Relaxed structures from a DFT study of CCCHCHCO adsorbed on Ir(100)

They can include metastable forms and reference structures, such as a clean host or a free molecule. Learned potentials proposed many of the starting structures, and made any amorphous part.

A slab (C5H2Ir80O), relaxed in rev-vdW-DF2 with the first 48 atoms held:
88
Lattice="10.9144 0 0 0 10.9144 0 0 0 25" pbc="T T F"
Ir 0 0 6
Ir 2.729 0 6
Ir 5.457 0 6
Ir 8.186 0 6
Ir 0 2.729 6
Ir 2.729 2.729 6
Ir 5.457 2.729 6
Ir 8.186 2.729 6
Ir 0 5.457 6
Ir 2.729 5.457 6
Ir 5.457 5.457 6
Ir 8.186 5.457 6
Ir 0 8.186 6
Ir 2.729 8.186 6
Ir 5.457 8.186 6
Ir 8.186 8.186 6
Ir 1.364 1.364 7.929
Ir 4.093 1.364 7.929
Ir 6.822 1.364 7.929
Ir 9.55 1.364 7.929
Ir 1.364 4.093 7.929
Ir 4.093 4.093 7.929
Ir 6.822 4.093 7.929
Ir 9.55 4.093 7.929
Ir 1.364 6.822 7.929
Ir 4.093 6.822 7.929
Ir 6.822 6.822 7.929
Ir 9.55 6.822 7.929
Ir 1.364 9.55 7.929
Ir 4.093 9.55 7.929
Ir 6.822 9.55 7.929
Ir 9.55 9.55 7.929
Ir 0 0 9.859
Ir 2.729 0 9.859
Ir 5.457 0 9.859
Ir 8.186 0 9.859
Ir 0 2.729 9.859
Ir 2.729 2.729 9.859
Ir 5.457 2.729 9.859
Ir 8.186 2.729 9.859
Ir 0 5.457 9.859
Ir 2.729 5.457 9.859
Ir 5.457 5.457 9.859
Ir 8.186 5.457 9.859
Ir 0 8.186 9.859
Ir 2.729 8.186 9.859
Ir 5.457 8.186 9.859
Ir 8.186 8.186 9.859
Ir 1.379 1.349 11.83
Ir 6.805 1.349 11.849
Ir 4.094 1.38 11.824
Ir 9.543 1.363 11.812
Ir 1.358 4.087 11.807
Ir 4.093 4.107 11.822
Ir 6.833 4.09 11.817
Ir 9.553 4.085 11.807
Ir 1.354 6.814 11.811
Ir 4.079 6.829 11.814
Ir 6.827 6.809 11.781
Ir 9.558 6.82 11.815
Ir 1.359 9.546 11.81
Ir 6.833 9.547 11.814
Ir 9.553 9.547 11.81
Ir 4.08 9.573 11.8
Ir -0.001 2.727 13.636
Ir 2.72 2.747 13.638
Ir 8.194 2.727 13.642
Ir 5.452 2.755 13.641
Ir 0.005 5.448 13.635
Ir 2.712 5.457 13.633
Ir 0.009 8.185 13.639
Ir 8.206 10.908 13.643
Ir 10.896 10.912 13.634
Ir 2.662 0.022 13.698
Ir 5.494 0.027 13.687
Ir 8.204 5.431 13.737
Ir 5.422 5.457 13.712
Ir 2.722 8.211 13.703
Ir 5.437 8.247 13.719
Ir 8.173 8.165 13.724
C 7.223 6.747 14.84
C 4.097 8.924 15.141
C 5.877 6.892 15.247
O 4.042 10.319 15.224
C 4.232 8.194 16.407
C 5.122 7.163 16.453
H 3.647 8.508 17.276
H 5.289 6.566 17.352

A slab (C5H2Ir80O), relaxed in rev-vdW-DF2 with the first 48 atoms held:
88
Lattice="10.9144 0 0 0 10.9144 0 0 0 25" pbc="T T F"
Ir 0 0 6
Ir 2.729 0 6
Ir 5.457 0 6
Ir 8.186 0 6
Ir 0 2.729 6
Ir 2.729 2.729 6
Ir 5.457 2.729 6
Ir 8.186 2.729 6
Ir 0 5.457 6
Ir 2.729 5.457 6
Ir 5.457 5.457 6
Ir 8.186 5.457 6
Ir 0 8.186 6
Ir 2.729 8.186 6
Ir 5.457 8.186 6
Ir 8.186 8.186 6
Ir 1.364 1.364 7.929
Ir 4.093 1.364 7.929
Ir 6.822 1.364 7.929
Ir 9.55 1.364 7.929
Ir 1.364 4.093 7.929
Ir 4.093 4.093 7.929
Ir 6.822 4.093 7.929
Ir 9.55 4.093 7.929
Ir 1.364 6.822 7.929
Ir 4.093 6.822 7.929
Ir 6.822 6.822 7.929
Ir 9.55 6.822 7.929
Ir 1.364 9.55 7.929
Ir 4.093 9.55 7.929
Ir 6.822 9.55 7.929
Ir 9.55 9.55 7.929
Ir 0 0 9.859
Ir 2.729 0 9.859
Ir 5.457 0 9.859
Ir 8.186 0 9.859
Ir 0 2.729 9.859
Ir 2.729 2.729 9.859
Ir 5.457 2.729 9.859
Ir 8.186 2.729 9.859
Ir 0 5.457 9.859
Ir 2.729 5.457 9.859
Ir 5.457 5.457 9.859
Ir 8.186 5.457 9.859
Ir 0 8.186 9.859
Ir 2.729 8.186 9.859
Ir 5.457 8.186 9.859
Ir 8.186 8.186 9.859
Ir 4.096 1.371 11.815
Ir 9.552 1.369 11.844
Ir 1.366 4.089 11.825
Ir 4.097 4.083 11.816
Ir 6.82 4.073 11.809
Ir 9.55 4.112 11.793
Ir 1.377 6.819 11.792
Ir 4.1 6.821 11.799
Ir 6.806 6.814 11.789
Ir 9.542 6.838 11.807
Ir 1.368 9.552 11.814
Ir 4.097 9.555 11.802
Ir 6.818 9.558 11.8
Ir 9.555 9.561 11.824
Ir 6.851 1.344 11.856
Ir 1.34 1.351 11.855
Ir 2.735 2.728 13.648
Ir 5.458 2.725 13.646
Ir 2.768 5.463 13.627
Ir 5.45 5.457 13.624
Ir 2.766 8.189 13.627
Ir 5.457 8.191 13.626
Ir 2.749 10.912 13.642
Ir 5.444 10.912 13.642
Ir 0.037 0.01 13.703
Ir 0.128 5.507 13.724
Ir 8.081 5.509 13.692
Ir 0.114 8.179 13.692
Ir 8.113 8.188 13.663
Ir 8.158 10.913 13.715
Ir 8.195 2.781 13.752
Ir 10.906 2.78 13.759
C 9.543 3.904 14.815
C 9.425 8.661 15.084
C 9.445 5.296 15.162
O 9.48 10.006 15.329
C 10.361 6.243 15.749
C 10.337 7.735 15.741
H 0.145 5.839 16.492
H 0.087 8.183 16.49

A slab (C5H2Ir80O), relaxed in rev-vdW-DF2 with the first 48 atoms held:
88
Lattice="10.9144 0 0 0 10.9144 0 0 0 25" pbc="T T F"
Ir 0 0 6
Ir 2.729 0 6
Ir 5.457 0 6
Ir 8.186 0 6
Ir 0 2.729 6
Ir 2.729 2.729 6
Ir 5.457 2.729 6
Ir 8.186 2.729 6
Ir 0 5.457 6
Ir 2.729 5.457 6
Ir 5.457 5.457 6
Ir 8.186 5.457 6
Ir 0 8.186 6
Ir 2.729 8.186 6
Ir 5.457 8.186 6
Ir 8.186 8.186 6
Ir 1.364 1.364 7.929
Ir 4.093 1.364 7.929
Ir 6.822 1.364 7.929
Ir 9.55 1.364 7.929
Ir 1.364 4.093 7.929
Ir 4.093 4.093 7.929
Ir 6.822 4.093 7.929
Ir 9.55 4.093 7.929
Ir 1.364 6.822 7.929
Ir 4.093 6.822 7.929
Ir 6.822 6.822 7.929
Ir 9.55 6.822 7.929
Ir 1.364 9.55 7.929
Ir 4.093 9.55 7.929
Ir 6.822 9.55 7.929
Ir 9.55 9.55 7.929
Ir 0 0 9.859
Ir 2.729 0 9.859
Ir 5.457 0 9.859
Ir 8.186 0 9.859
Ir 0 2.729 9.859
Ir 2.729 2.729 9.859
Ir 5.457 2.729 9.859
Ir 8.186 2.729 9.859
Ir 0 5.457 9.859
Ir 2.729 5.457 9.859
Ir 5.457 5.457 9.859
Ir 8.186 5.457 9.859
Ir 0 8.186 9.859
Ir 2.729 8.186 9.859
Ir 5.457 8.186 9.859
Ir 8.186 8.186 9.859
Ir 1.361 1.364 11.83
Ir 4.093 1.366 11.812
Ir 6.819 1.373 11.817
Ir 9.557 1.366 11.84
Ir 1.369 4.091 11.808
Ir 4.093 4.1 11.814
Ir 6.819 4.09 11.808
Ir 9.553 4.089 11.817
Ir 1.368 6.815 11.818
Ir 4.095 6.813 11.816
Ir 6.821 6.81 11.812
Ir 9.551 6.828 11.802
Ir 1.365 9.558 11.815
Ir 4.096 9.553 11.807
Ir 6.812 9.554 11.811
Ir 9.539 9.562 11.822
Ir 2.746 0.007 13.641
Ir 5.449 0.009 13.639
Ir 0.011 2.745 13.646
Ir 2.732 2.731 13.637
Ir 5.456 2.733 13.635
Ir 8.176 2.748 13.639
Ir 2.729 5.451 13.642
Ir 5.461 5.45 13.64
Ir 2.765 8.191 13.626
Ir 5.45 8.186 13.626
Ir 8.185 0.009 13.693
Ir 0.009 5.458 13.75
Ir 8.181 5.463 13.746
Ir 0.123 8.212 13.704
Ir 8.087 8.205 13.707
Ir 10.908 10.896 13.714
C 9.549 6.439 14.835
C 9.47 7.827 15.148
C 8.771 10.702 15.64
C 10.411 8.754 15.722
C 10.21 10.229 15.674
H 10.782 10.765 16.445
H 0.218 8.38 16.457
O 8.11 0.113 16.591

A slab (C5H2Ir80O), relaxed in rev-vdW-DF2 with the first 48 atoms held:
88
Lattice="10.9144 0 0 0 10.9144 0 0 0 25" pbc="T T F"
Ir 0 0 6
Ir 2.729 0 6
Ir 5.457 0 6
Ir 8.186 0 6
Ir 0 2.729 6
Ir 2.729 2.729 6
Ir 5.457 2.729 6
Ir 8.186 2.729 6
Ir 0 5.457 6
Ir 2.729 5.457 6
Ir 5.457 5.457 6
Ir 8.186 5.457 6
Ir 0 8.186 6
Ir 2.729 8.186 6
Ir 5.457 8.186 6
Ir 8.186 8.186 6
Ir 1.364 1.364 7.929
Ir 4.093 1.364 7.929
Ir 6.822 1.364 7.929
Ir 9.55 1.364 7.929
Ir 1.364 4.093 7.929
Ir 4.093 4.093 7.929
Ir 6.822 4.093 7.929
Ir 9.55 4.093 7.929
Ir 1.364 6.822 7.929
Ir 4.093 6.822 7.929
Ir 6.822 6.822 7.929
Ir 9.55 6.822 7.929
Ir 1.364 9.55 7.929
Ir 4.093 9.55 7.929
Ir 6.822 9.55 7.929
Ir 9.55 9.55 7.929
Ir 0 0 9.859
Ir 2.729 0 9.859
Ir 5.457 0 9.859
Ir 8.186 0 9.859
Ir 0 2.729 9.859
Ir 2.729 2.729 9.859
Ir 5.457 2.729 9.859
Ir 8.186 2.729 9.859
Ir 0 5.457 9.859
Ir 2.729 5.457 9.859
Ir 5.457 5.457 9.859
Ir 8.186 5.457 9.859
Ir 0 8.186 9.859
Ir 2.729 8.186 9.859
Ir 5.457 8.186 9.859
Ir 8.186 8.186 9.859
Ir 1.374 1.365 11.806
Ir 4.101 1.375 11.825
Ir 6.82 1.359 11.819
Ir 9.543 1.365 11.811
Ir 1.351 4.112 11.838
Ir 4.084 4.087 11.806
Ir 6.813 4.082 11.797
Ir 9.55 4.095 11.808
Ir 1.38 6.824 11.818
Ir 4.109 6.822 11.82
Ir 6.826 6.828 11.822
Ir 9.565 6.824 11.808
Ir 1.353 9.537 11.828
Ir 9.547 9.546 11.806
Ir 4.091 9.56 11.807
Ir 6.816 9.556 11.811
Ir 0.002 0.017 13.631
Ir 2.728 -0.001 13.637
Ir 0.006 2.711 13.632
Ir 2.718 2.728 13.639
Ir 8.219 2.705 13.641
Ir 2.745 5.464 13.636
Ir 2.746 8.195 13.637
Ir 5.461 8.206 13.632
Ir 5.457 10.91 13.636
Ir 8.189 10.893 13.633
Ir 0.027 5.414 13.689
Ir 5.433 5.524 13.732
Ir 8.213 8.189 13.709
Ir 0.025 8.254 13.695
Ir 5.444 2.673 13.765
Ir 8.246 5.439 13.756
C 6.249 3.939 14.93
C 8.944 6.817 15.14
O 10.343 6.868 15.211
C 6.929 5.079 15.317
C 8.239 6.729 16.423
C 7.197 5.856 16.504
H 8.571 7.343 17.265
H 6.588 5.731 17.402

A slab (C5H2Ir80O), relaxed in rev-vdW-DF2 with the first 48 atoms held:
88
Lattice="10.9144 0 0 0 10.9144 0 0 0 25" pbc="T T F"
Ir 0 0 6
Ir 2.729 0 6
Ir 5.457 0 6
Ir 8.186 0 6
Ir 0 2.729 6
Ir 2.729 2.729 6
Ir 5.457 2.729 6
Ir 8.186 2.729 6
Ir 0 5.457 6
Ir 2.729 5.457 6
Ir 5.457 5.457 6
Ir 8.186 5.457 6
Ir 0 8.186 6
Ir 2.729 8.186 6
Ir 5.457 8.186 6
Ir 8.186 8.186 6
Ir 1.364 1.364 7.929
Ir 4.093 1.364 7.929
Ir 6.822 1.364 7.929
Ir 9.55 1.364 7.929
Ir 1.364 4.093 7.929
Ir 4.093 4.093 7.929
Ir 6.822 4.093 7.929
Ir 9.55 4.093 7.929
Ir 1.364 6.822 7.929
Ir 4.093 6.822 7.929
Ir 6.822 6.822 7.929
Ir 9.55 6.822 7.929
Ir 1.364 9.55 7.929
Ir 4.093 9.55 7.929
Ir 6.822 9.55 7.929
Ir 9.55 9.55 7.929
Ir 0 0 9.859
Ir 2.729 0 9.859
Ir 5.457 0 9.859
Ir 8.186 0 9.859
Ir 0 2.729 9.859
Ir 2.729 2.729 9.859
Ir 5.457 2.729 9.859
Ir 8.186 2.729 9.859
Ir 0 5.457 9.859
Ir 2.729 5.457 9.859
Ir 5.457 5.457 9.859
Ir 8.186 5.457 9.859
Ir 0 8.186 9.859
Ir 2.729 8.186 9.859
Ir 5.457 8.186 9.859
Ir 8.186 8.186 9.859
Ir 1.355 1.351 11.837
Ir 4.097 1.357 11.807
Ir 6.82 1.362 11.806
Ir 9.551 1.363 11.82
Ir 1.369 4.078 11.807
Ir 4.113 4.107 11.787
Ir 6.823 4.092 11.801
Ir 9.543 4.09 11.802
Ir 1.364 6.807 11.796
Ir 4.095 6.848 11.81
Ir 6.818 6.831 11.817
Ir 9.548 6.817 11.824
Ir 6.807 9.542 11.815
Ir 9.55 9.542 11.815
Ir 1.363 9.552 11.841
Ir 4.06 9.58 11.861
Ir 5.468 0.007 13.647
Ir 5.465 2.726 13.628
Ir 8.166 2.72 13.635
Ir 2.785 2.752 13.633
Ir 8.15 5.45 13.629
Ir 5.468 5.458 13.624
Ir 5.454 8.192 13.646
Ir 8.181 8.188 13.644
Ir 8.17 10.909 13.633
Ir 10.858 10.871 13.648
Ir 2.727 0.01 13.742
Ir 10.857 2.712 13.712
Ir 2.836 5.421 13.687
Ir 10.791 5.401 13.726
Ir 0.003 8.139 13.755
Ir 2.72 8.149 13.757
C 1.372 7.061 14.82
C 1.669 2.342 15.228
C 1.473 5.669 15.157
O 1.823 1.109 15.602
C 0.643 3.236 15.764
C 0.569 4.721 15.753
H 0 2.777 16.524
H 10.775 5.121 16.488
